r²SCAN+D4 predicts that Tm3N2 [R-3m] has a shear modulus of 56 GPa and a Young's modulus of 144 GPa.

r2SCAN predicts that MgBe₂Te₃ [Cmc2₁, no. 36] has a shear modulus of 27 GPa and a Young's modulus of 69 GPa.

r2SCAN gives ZnSiN₂ [Pmc2₁, no. 26] a shear modulus of 121 GPa and a Young's modulus of 306 GPa.

r2SCAN gives Mn3Ru [Cmcm] a shear modulus of 59 GPa and a Young's modulus of 152 GPa.